Calculations on the (100) surface of LiBH4·H2O [P21/c] (ending in H over H and H, from the bulk band edges) with HSE yield a conduction band minimum below the vacuum level of 0.11 eV.
With HSE, we obtain for the (101) surface of SrCuV2O7 [Pnma] (ending in 2 O over Cu (out of CuV), V (out of CuV), 2 O and 2 O, from the bulk band edges) a conduction band minimum below the vacuum level of 5.35 eV.
Calculations on the (11-20) surface of Na2O2 [P-62m] (ending in Na over 2 Na and 6 O, from the bulk band edges) with HSE yield a conduction band minimum below the vacuum level of -1.04 eV.
Calculations on the (010) surface plane of RbY(SeO₃)Cl₂ [P-1, No. 2] (terminated by O over Cl, from the bulk band edges) with HSE yield a conduction band minimum below the vacuum level of 1.84 eV.
Calculations on the (110) surface plane of AgScSnS₄ [Imma, No. 74] (terminated by a half layer of Ag over 2 S, from the bulk band edges) with HSE yield a conduction band minimum below the vacuum level of 5.31 eV.
With r2SCAN+rVV10, we obtain for the (110) surface plane of AgInSiSe₄ [I-4, No. 82] (terminated by a half layer of Se over Se and AgSi, from the bulk band edges) a conduction band minimum below the vacuum level of 4.99 eV.
With r²SCAN, we obtain for the (011) surface plane of SiO₂ [Ibam, No. 72] (terminated by O over Si, from the bulk band edges) a conduction band minimum below the vacuum level of 3.30 eV. Experimentally, SiO2 (amorphous) has an electron affinity of 0.9 eV (300 K, approximate).
Calculations on the (102) surface of ZrSeS2 [P21/m] (ending in half a plane of S over Se, half a plane of S and Zr, from the bulk band edges) with r2SCAN+rVV10 yield a conduction band minimum below the vacuum level of 4.68 eV.
Calculations on the (40-1) surface plane of AlTaO₄ [C2/m, No. 12] (terminated by 2 O over Ta, from the bulk band edges) with r²SCAN yield a conduction band minimum below the vacuum level of 3.08 eV.
Calculations on the (110) surface of Sr3MoN4 [C2/c] (ending in half a plane of N over N, from the bulk band edges) with HSE yield a conduction band minimum below the vacuum level of 1.98 eV.
With HSE, we obtain for the (101) surface plane of Ga₂SiTe [I-42d, No. 122] (terminated by a half layer of Ga over Te, from the bulk band edges) a conduction band minimum below the vacuum level of 3.46 eV.
With HSE, we obtain for the (001) surface plane of Hg₂SnSiP₄ [I-4, No. 82] (terminated by a half layer of P over HgSn, from the bulk band edges) a conduction band minimum below the vacuum level of 4.27 eV.
Calculations on the (001) surface plane of BaCo₃O₆ [C2/m, No. 12] (terminated by a half layer of Ba over 3 O, from the bulk band edges) with r2SCAN+U yield a conduction band minimum below the vacuum level of 0.53 eV.
Calculations on the (103) surface plane of Cu₂CdSiSe₄ [I-42m, No. 121] (terminated by Cu over Se, from the bulk band edges) with HSE yield a conduction band minimum below the vacuum level of 4.15 eV.
Calculations on the (001) surface of RbCrO3Cl [P21/c] (ending in O over RbCrCl, from the bulk band edges) with r²SCAN yield a conduction band minimum below the vacuum level of 4.56 eV.
With HSE, we obtain for the (100) surface plane of CrTe₃ [P2₁/c, No. 14] (terminated by Te over 2 Te, from the bulk band edges) a conduction band minimum below the vacuum level of 4.53 eV.
Calculations on the (102) surface of Au2InAlTe4 [I-4] (ending in Te over Au2InAlTe3, from the bulk band edges) with HSE yield a conduction band minimum below the vacuum level of 4.59 eV.
Calculations on the (010) surface of Sr6Te3SeS2 [C2/m] (ending in Sr2TeS over Sr2TeSe, from the bulk band edges) with HSE yield a conduction band minimum below the vacuum level of 2.22 eV.
Calculations on the (103) surface plane of Y₂Se₃ [Fddd, No. 70] (terminated by Y₂Se₃ over Y₂Se₃, from the bulk band edges) with r2SCAN+rVV10 yield a conduction band minimum below the vacuum level of 3.91 eV.
Calculations on the (100) surface plane of Rb₂MoS₄ [Pnma, No. 62] (terminated by RbS₂ over S, a half layer of Mo and Rb, from the bulk band edges) with HSE yield a conduction band minimum below the vacuum level of 3.90 eV.
With HSE, we obtain for the (001) surface plane of Ba₃BAsS₇ [Pnma, No. 62] (terminated by a half layer of S over As, from the bulk band edges) a conduction band minimum below the vacuum level of 3.75 eV.
With r²SCAN, we obtain for the (31-1) surface of Sr2PdIrO6 [C2/m] (ending in O over O, O and Sr2PdIr, from the bulk band edges) a conduction band minimum below the vacuum level of 4.62 eV.
Calculations on the (010) surface of IrF4 [Fdd2] (ending in half a plane of F over half a plane of F and Ir, from the bulk band edges) with r²SCAN yield a conduction band minimum below the vacuum level of 7.86 eV.
Calculations on the (100) surface plane of NiSn(SO₄)₂ [C2/m, No. 12] (terminated by a half layer of O over O, from the bulk band edges) with r2SCAN+U yield a conduction band minimum below the vacuum level of 4.08 eV.
Calculations on the (0001) surface plane of CaSn(BO₃)₂ [R-3, No. 148] (terminated by a half layer of Ca over BO₃, from the bulk band edges) with HSE yield a conduction band minimum below the vacuum level of -0.03 eV.
With HSE, we obtain for the (100) surface plane of CuAs₂ [P2₁/c, No. 14] (terminated by Cu over As, from the bulk band edges) a conduction band minimum below the vacuum level of 3.46 eV.
Calculations on the (001) surface of Gd2Si2O7 [P21/c] (ending in O over O and GdO2, from the bulk band edges) with HSE yield a conduction band minimum below the vacuum level of 1.17 eV.
Calculations on the (0001) surface plane of La₂TeS₂ [P-3m1, No. 164] (terminated by S over La, from the bulk band edges) with r2SCAN+rVV10 yield a conduction band minimum below the vacuum level of 3.75 eV.
With r²SCAN, we obtain for the (11-1) surface plane of GeSi₂S₆ [C2/c, No. 15] (terminated by S over S and SiS, from the bulk band edges) a conduction band minimum below the vacuum level of 4.23 eV.
Calculations on the (001) surface plane of Bi₃AsTe₃ [P2₁/m, No. 11] (terminated by Te over BiTe, from the bulk band edges) with r2SCAN+rVV10 yield a conduction band minimum below the vacuum level of 4.54 eV.
With HSE, we obtain for the (001) surface plane of LaAg(SeO₄)₂ [P-1, No. 2] (terminated by O over O and O, from the bulk band edges) a conduction band minimum below the vacuum level of 3.64 eV.
Calculations on the (011) surface plane of Gd₂Cu(SO₄)₂(TeO₃)₂ [P-1, No. 2] (terminated by a half layer of O over O, a half layer of S, O, a half layer of O and Gd, from the bulk band edges) with r²SCAN yield a conduction band minimum below the vacuum level of 6.89 eV.